Simulation summary

CsCl-type strontium oxide, at 10 GPa by rSCAN => CBM effective mass 0.48 mₑ [experimental value: SrO (Fm-3m) at ambient pressure: electron mass 0.77 m_e (polaron, Hall mobility)]
PbCd4S3Se2 (R3m) by GGA-PBEsol => CBM effective mass 0.17 mₑ
MgGaSiN3 (Cc), -1% biaxial strain in the (001) plane by HSE => CBM effective mass 0.32 mₑ
Cd2HfTiO6 (R3), -3% uniaxial strain along [0001] by HSE => CBM effective mass 0.79 mₑ
SiBr4 (silicon tetrabromide) (I-43m), at 2 GPa by TASK => CBM effective mass 1.49 mₑ
LiBSe2 (I-42d), -1.5% uniaxial strain along [001] by DFT-LDA => CBM effective mass 0.39 mₑ
RbMg4Sb3 (P4/mmm), +1% uniaxial strain along [001], other dimensions held by GGA-PBEsol => CBM effective mass 0.36 mₑ
C16H11ClO (P1) by rVV10 (remark: doubtful) => CBM effective mass 6.22 mₑ
Cd2Hg2STe3 (P3m1) by HSE (remark: doubtful: the gap is so narrow that the bands may be inverted) => CBM effective mass 0.04 mₑ
Ba2SrCaS4 (P2/m) by DFT-LDA (remark: doubtful) => CBM effective mass 0.43 mₑ
O3-NaCoO2 (R-3m), +0.5% uniaxial strain along [1-100] by GLLB-SC (remark: doubtful) => CBM effective mass 1.41 mₑ
C14H14PtO16 (P-1) by r²SCAN => CBM effective mass 1.81 mₑ
BaSrCa4P2Bi2 (I4mm) by WC => CBM effective mass 0.16 mₑ
TlInF6 (R-3) by TASK => CBM effective mass 0.66 mₑ
CuNCO (Cm), +1.2% uniaxial strain along [010] by HSE => CBM effective mass 1.30 mₑ
CdPb3SSe3 (Immm), Imm2 order with 42% unlike pairs by rMGGAC (remark: doubtful) => CBM effective mass 0.28 mₑ